{"compound": "second intermediate in the aqueous cleavage of the Ge-O bond of Ge(OH)3-OSi(OH)3 (a cluster model of SiGe's oxide) by H2O2 (keeping its O-O bond)", "system": "3 further explicit waters, etchant at 1 mol/L, associative path; at this point: adduct", "method": "B3LYP-D4/C-PCM", "interatomic distance r(Ge-O) for the bond to the departing group [Å]": 2.026}
{"compound": "third intermediate in the aqueous cleavage of the Ge-O bond of Ge(OH)2F-OGe(OH)3 (a cluster model of GeO2) by acid hydrolysis with H3O⁺", "system": "3 further explicit waters, etchant at 1 mol/L, associative path; at this point: adduct", "method": "B3LYP-D4/C-PCM", "interatomic distance r(Ge-O) for the bond to the departing group [Å]": 2.027}
{"compound": "gaseous GeOF", "system": "name: fluorooxogermanium", "method": "ωB97X-D3(BJ)", "internuclear separation R(Ge–O) [Å]": 1.677, "internuclear separation R(Ge–F) [Å]": 1.743, "F–Ge–O angle [°]": 116}
{"compound": "third intermediate in the aqueous cleavage of the Ge-O bond of GeF3-OSiH3 (a cluster model of SiGe's oxide) by HF", "system": "3 further explicit waters, etchant at 1 mol/L, associative path; at this point: adduct", "method": "B3LYP-D4/C-PCM", "interatomic distance r(Ge-O) for the bond to the departing group [Å]": 1.964}
{"compound": "fifth intermediate in the aqueous cleavage of the Ge-O bond of Ge(OH)F2-OGe(OH)3 (a cluster model of GeO2) by OH⁻", "system": "3 further explicit waters, etchant at 1 mol/L, associative path; at this point: adduct", "method": "B3LYP-D4/C-PCM", "interatomic distance r(Ge-O) for the bond to the departing group [Å]": 2.193}
{"compound": "second intermediate in the aqueous cleavage of the Ge-O bond of Ge(OGeH3)(OH)2-OGeH3 (a cluster model of GeO2) by H2O2 (keeping its O-O bond)", "system": "3 further explicit waters, etchant at 1 mol/L, associative path; at this point: adduct", "method": "B3LYP-D4/C-PCM", "interatomic distance r(Ge-O) for the bond to the departing group [Å]": 1.986}
{"compound": "first TS on the Ge–O cleavage pathway for F⁻ attack on the GeO2 model cluster Ge(OH)2F-OGe(OH)3 in aqueous solution", "system": "3 further explicit waters, etchant at 1 mol/L, associative path; at this point: Ge-F forms", "method": "B3LYP-D4/C-PCM", "interatomic distance r(Ge-O) for the bond to the departing group [Å]": 1.759, "abs(ν_imag) [cm-1]": 77, "bond-forming Ge–F distance [Å]": 2.634, "angle of the bond being formed to the leaving-group bond [°]": 84}
{"compound": "first transition state in the aqueous cleavage of the Ge-O bond of Ge(GeH3)3-OGeH3 (a cluster model of germanium's native oxide) by OH⁻", "system": "3 further explicit waters, etchant at 1 mol/L, associative path; at this point: Ge-O forms and H transfer", "method": "B3LYP-D4/C-PCM", "interatomic distance r(Ge-O) for the bond to the departing group [Å]": 1.868, "abs(ν_imag) [cm-1]": 859, "bond-forming Ge–O distance [Å]": 2.795, "angle of the bond being formed to the leaving-group bond [°]": 176}
{"compound": "the third transition state in the aqueous cleavage of the Ge-O bond of GeCl3-OGeH3 (a cluster model of GeO2) by HF", "system": "3 further explicit waters, etchant at 1 mol/L, associative path; at this point: Ge-O breaks and H transfer", "method": "B3LYP-D4/C-PCM", "interatomic distance r(Ge-O) for the bond to the departing group [Å]": 3.092, "abs(ν_imag) [cm-1]": 34}
{"compound": "aqueous GeF3-OSiH3", "system": "before any attack on the bond shown by the dash", "method": "B3LYP-D4/C-PCM", "interatomic distance r(Ge-O) for the bond to the departing group [Å]": 1.712}
{"compound": "TS2 (Ge(OGeH3)(OH)2-OGeH3 + HF, Ge–O cleavage, GeO2 cluster model, aq.)", "system": "3 further explicit waters, etchant at 1 mol/L, associative path; at this point: H transfer", "method": "B3LYP-D4/C-PCM", "interatomic distance r(Ge-O) for the bond to the departing group [Å]": 1.915, "abs(ν_imag) [cm-1]": 439}
{"compound": "first transition state in the aqueous cleavage of the Ge-O bond of Ge(OH)3-OSiH3 (a cluster model of SiGe's oxide) by HCl", "system": "3 further explicit waters, etchant at 1 mol/L, its parts already together, associative path; at this point: Ge-Cl forms", "method": "B3LYP-D4/C-PCM", "interatomic distance r(Ge-O) for the bond to the departing group [Å]": 1.761, "abs(ν_imag) [cm-1]": 80, "bond-forming Ge–Cl distance [Å]": 2.877, "angle of the bond being formed to the leaving-group bond [°]": 86}